Mn<sub>5</sub>Co (space group #47); TPSS; density of states N(E) averaged over approximately E<sub>F</sub> ± 0.2 eV: 1.002 states/eV per atom
hexagonal Pd<sub>2</sub>Si; hybrid DFT (HSE06); density of states N(E) averaged over approximately E<sub>F</sub> ± 0.2 eV: 0.151 states/eV per atom
In<sub>3</sub>GaO (space group #221); DFT-LDA; density of states N(E) averaged over approximately E<sub>F</sub> ± 0.2 eV: 0.590 states/eV per atom; elastic constant C<sub>11</sub>: 64.43 GPa; elastic constant C<sub>12</sub>: 51.69 GPa; elastic constant C<sub>44</sub>: -10.31 GPa
RuPt (space group #123), +1.12% shear strain between [001] and [100]; rSCAN; density of states N(E) averaged over approximately E<sub>F</sub> ± 0.2 eV: 1.323 states/eV per atom; mean carrier speed at the Fermi energy: 4.916 10⁵ m/s